Task: estimate the DFT (r2SCAN) result for Fe₂Be₁₇ (R-3m, no. 166).
Answer: modulus of rigidity (G) 125 GPa and elastic modulus 284 GPa

Q: What does r2SCAN+rVV10 give for zinc-blende PdH?
A: The modulus of rigidity (G) is 26 GPa and the elastic modulus is 75 GPa.

Q: What does DFT (r2SCAN) give for Al₂SiO₅ (Imm2, no. 44)?
A: The modulus of rigidity (G) is 49 GPa and the elastic modulus is 115 GPa.
In the lab, Al2SiO5 (sillimanite, Pnma) shows a shear modulus of 92.86 GPa (single crystal, isotropic average) and a Young's modulus of 236 GPa (single crystal, isotropic average).

Task: estimate the DFT (r2SCAN) result for La₃Pd₇Ge₄ (C2/m, no. 12).
Answer: modulus of rigidity (G) 40 GPa and elastic modulus 107 GPa

Q: What does r2SCAN+rVV10 give for Li₃CaCuTe₃ (R3m, no. 160)?
A: The modulus of rigidity (G) is 23 GPa and the elastic modulus is 57 GPa.

Task: estimate the DFT (r2SCAN) result for CsK₃CdAsP (R3m, no. 160).
Answer: modulus of rigidity (G) 6 GPa and elastic modulus 17 GPa

Q: What does r2SCAN+rVV10 give for VSeS (P6₃mc, no. 186)?
A: The modulus of rigidity (G) is 27 GPa and the elastic modulus is 68 GPa.

Q: What does DFT (r2SCAN) give for LiZnAs (P4/nmm, no. 129)?
A: The modulus of rigidity (G) is 18 GPa and the elastic modulus is 49 GPa.